DFT results

Task: estimate the HSE06 result for Sc substituting for Ta in TaW2Mo in P4/mmm (1 in 8).
Answer: substitutional energy 1.4 eV

Q: What does LDA give for a chlorine dopant on a fluorine site (Cl_F) in Li4HF3 in No. 221 (1 in 12) (remark: doubtful: it includes the strain energy of another functional's geometry)?
A: The substitutional energy is 3.5 eV.

Q: What does r2SCAN+D3(BJ) give for Nb substituting for Pt (next to 3 Se and 3 Te) in Pt5Se6Te4 in P-3m1 (1 in 20)?
A: The substitutional energy is 0.0 eV.

Q: What does rev-vdW-DF2 give for W substituting for V in VIr3 in Pm-3m (1 in 8) (remark: doubtful: it includes the strain energy of another functional's geometry)?
A: The substitutional energy is 0.7 eV.